First-principles data

formula  space group  case  functional  ionization energy [eV]
CoMn₂O₆  P3̄1m, trigonal  atomically thin sheet, 1 monolayer  HSE06+D3(BJ)  9.61